DFT results

formula, case, theory, Sn–Cl Wiberg bond index (min), maximum Sn–Cl Wiberg bond index, Wiberg bond order between Sn and coordinated water
[SnCl2(H2O)2] in aqueous solution, "disphenoidal geometry, multiplicity 1", ωB97M-V/SMD//B3LYP-D4 with no outer waters, 0.67, 0.68, 0.20